Relaxed structures from a DFT study of the aqueous oxidation of the Si-Si bond of Si(SiH3)(OH)2-SiH3 (a cluster model of silicon) by H2O2; 1 further explicit water

They can include metastable forms and fragments. Learned potentials proposed many of the starting structures.

The reactants' complex (12 H, 5 O and 3 Si atoms, singlet), relaxed in B3LYP-D4 in a continuum of water:
20
pbc="F F F"
O 0.747 -1.386 -0.047
Si -0.729 -0.644 0.017
O -0.97 0.34 -1.322
Si -2.322 -2.375 0.053
Si -0.827 0.852 1.832
O 0.748 2.463 -1.535
O 1.882 1.771 -2.095
O 2.789 0.434 0.128
H 1.542 -0.803 0.037
H -1.087 -0.074 -2.193
H -3.69 -1.803 0.16
H -2.241 -3.184 -1.194
H -2.086 -3.267 1.218
H 0.352 1.759 1.821
H -2.065 1.675 1.784
H -0.818 0.087 3.108
H 0.058 1.753 -1.508
H 2.28 1.329 -1.303
H 2.732 0.961 0.942
H 3.705 0.112 0.097

The products' complex (12 H, 5 O and 3 Si atoms, singlet), relaxed in B3LYP-D4 in a continuum of water:
20
pbc="F F F"
O 1.259 -0.224 1.404
Si -0.315 -0.343 0.951
O -0.572 -1.581 -0.098
Si -1.622 -0.688 2.855
Si -1.587 1.722 -1.037
O 2.888 0.116 -0.784
O -0.729 1.073 0.211
O 0.993 -1.282 -2.286
H 1.923 -0.079 0.686
H -0.05 -1.554 -0.945
H -1.267 -1.966 3.526
H -1.427 0.425 3.822
H -3.06 -0.736 2.478
H -3.014 1.326 -0.942
H -1.036 1.255 -2.333
H -1.471 3.196 -0.948
H 3.774 -0.28 -0.755
H 3.036 1.046 -1.025
H 1.718 -0.756 -1.877
H 0.56 -0.672 -2.903

An intermediate (12 H, 5 O and 3 Si atoms, singlet), relaxed in B3LYP-D4 in a continuum of water:
20
pbc="F F F"
O -1.116 0.618 -1.055
Si -0.3 -0.31 0.084
O 1.245 0.864 -0.418
Si -0.059 0.602 2.242
Si -1.943 -2.03 0.502
O 0.688 -1.672 -0.31
O 2.146 -1.508 -0.541
O 1.091 2.366 -2.586
H -2.029 0.353 -1.24
H 1.158 1.433 -1.244
H 1.275 0.263 2.814
H -0.176 2.087 2.225
H -1.09 0.081 3.183
H -3.262 -1.426 0.871
H -1.545 -2.88 1.662
H -2.226 -2.96 -0.633
H 0.164 2.499 -2.842
H 2.027 0.281 -0.538
H 1.438 3.261 -2.439
H 2.513 -1.923 0.262
